Computed values

| crystal | case | functional | remark | log10 uptake-rate ratio, Mo(110) over Si₃N₄, at 550 °C (lower bound) | upper limit of log10 of the uptake rate on Mo(110) over that on Si₃N₄ at 550 °C |
|---|---|---|---|---|---|
| bare Mo(110) versus amorphous Si3N4 with 4.3 NH2 and 4.3 NH per nm² | initial uptake of MoCl5 after the inhibitor (dimethylamino)trimethylsilane (100 Pa; a layer with a one-molecule gap in each cell wherever it stays), precursor at 10 Pa | transition-state theory on rev-vdW-DF2//r²SCAN+rVV10 (no better than guessing on published processes) | this method missed its lab check on sticking probabilities; first steps on ideal surfaces, not a film's selectivity; one patch of a glass that a learned potential made; the limits are for a further step that takes 1 s or no time; the slab has a lower form; this approach missed its lab check on selectivity; uptake on Mo(110) may be too high; uptake on Si3N4 may be too high | 0.4 | 1.4 |